Simulation summary

Crystal, Space group, Method, Result
Rh₇Pt₅, C2/m, r2SCAN meta-GGA, "resistivity × MFP, worst axis 4.82 ×10⁻¹⁶ Ω m²"
Sc₂CuAl, Amm2, r2SCAN meta-GGA, "resistivity × MFP, worst axis 25.2 ×10⁻¹⁶ Ω m²; degree of spin polarization of the current -9 %"
BaRhIn₃, Pnma, r2SCAN meta-GGA, "resistivity × MFP, worst axis 29.3 ×10⁻¹⁶ Ω m²"
MnPt₃Al, C2/c, r2SCAN meta-GGA, "resistivity × MFP, worst axis 21.6 ×10⁻¹⁶ Ω m²"
Hf₄ZnC₂Sb, P6̄m2, r2SCAN meta-GGA, "resistivity × MFP, worst axis 37.9 ×10⁻¹⁶ Ω m²"
Sc₃Ni₂PdSn₃, P6̄2m, r2SCAN meta-GGA, "resistivity × MFP, worst axis 164 ×10⁻¹⁶ Ω m²"
Mg₄Ni₅Bi₄, R3m, r2SCAN meta-GGA, "resistivity × MFP, worst axis 27.1 ×10⁻¹⁶ Ω m²"
Ba₄PdAu₃, Pmm2, r2SCAN meta-GGA, "resistivity × MFP, worst axis 35.6 ×10⁻¹⁶ Ω m²"
Ba₃CuZn₃, C2/m, r2SCAN meta-GGA, "resistivity × MFP, worst axis 44.1 ×10⁻¹⁶ Ω m²"
ScMgPt₆, P4/mmm, r2SCAN meta-GGA, "resistivity × MFP, worst axis 9.36 ×10⁻¹⁶ Ω m²"
HfZrCu3, Cmcm, r2SCAN meta-GGA, "resistivity × MFP, worst axis 33.4 ×10⁻¹⁶ Ω m²; degree of spin polarization of the current -4 %"
Y4Ru2Ag, R-3m, r2SCAN meta-GGA, "resistivity × MFP, worst axis 23.8 ×10⁻¹⁶ Ω m²"
Ni₂IrGe, P4/mmm, r2SCAN meta-GGA, "resistivity × MFP, worst axis 18.1 ×10⁻¹⁶ Ω m²; degree of spin polarization of the current 37 %"
SmNi₂Si₂, I4/mmm, r2SCAN meta-GGA, "resistivity × MFP, worst axis 11.9 ×10⁻¹⁶ Ω m²"
NiPdZn₄, C2/m, r2SCAN meta-GGA, "resistivity × MFP, worst axis 13.5 ×10⁻¹⁶ Ω m²"
Ti8ZnBi2, C2/m, r2SCAN meta-GGA, "resistivity × MFP, worst axis 68.0 ×10⁻¹⁶ Ω m²"
Y₄Pt₃Ga, Pmm2, r2SCAN meta-GGA, "resistivity × MFP, worst axis 51.2 ×10⁻¹⁶ Ω m²"
Sc₃MgFe, Pmma, r2SCAN meta-GGA, "resistivity × MFP, worst axis 30.4 ×10⁻¹⁶ Ω m²"
Ba₂Pd₄Al₃, Cmce, r2SCAN meta-GGA, "resistivity × MFP, worst axis 32.4 ×10⁻¹⁶ Ω m²"
La4IrSi3, Pmm2, r2SCAN meta-GGA, "resistivity × MFP, worst axis 89.4 ×10⁻¹⁶ Ω m²; degree of spin polarization of the current 13 %"
Ca₂MgRuO₆, P2₁/c, r2SCAN meta-GGA, "resistivity × MFP, worst axis 70.5 ×10⁻¹⁶ Ω m²; degree of spin polarization of the current 100 %"
Ag₅Au, Cmmm, r2SCAN meta-GGA, "resistivity × MFP, worst axis 10.5 ×10⁻¹⁶ Ω m²"
ScNbC2, P63/mmc, r2SCAN meta-GGA, "resistivity × MFP, worst axis 28.7 ×10⁻¹⁶ Ω m²"
SrGeBi, Cmcm, r2SCAN+rVV10, "resistivity × MFP, worst axis 41.7 ×10⁻¹⁶ Ω m²"
La₂Y₃Ru₂, C2/m, r2SCAN meta-GGA, "resistivity × MFP, worst axis 42.1 ×10⁻¹⁶ Ω m²"
Ca₂Co₂Ir₃B₄, Fmmm, r2SCAN meta-GGA, "resistivity × MFP, worst axis 19.0 ×10⁻¹⁶ Ω m²"
Ca₂Pt₂AsP, Pmc2₁, r2SCAN meta-GGA, "resistivity × MFP, worst axis 246 ×10⁻¹⁶ Ω m²"
V₃Cr₂Ru, P4/mmm, r2SCAN meta-GGA, "resistivity × MFP, worst axis 15.4 ×10⁻¹⁶ Ω m²; degree of spin polarization of the current -22 %"
Sc₃Rh₄Ga, R3̄m, r2SCAN meta-GGA, "resistivity × MFP, worst axis 51.4 ×10⁻¹⁶ Ω m²"
BaAl₃, Pmma, r2SCAN meta-GGA, "resistivity × MFP, worst axis 54.8 ×10⁻¹⁶ Ω m²"
Al₄Si, I4/m, r2SCAN meta-GGA, "resistivity × MFP, worst axis 5.55 ×10⁻¹⁶ Ω m²"
Sc₂ZrRh, Imm2, r2SCAN meta-GGA, "resistivity × MFP, worst axis 18.2 ×10⁻¹⁶ Ω m²"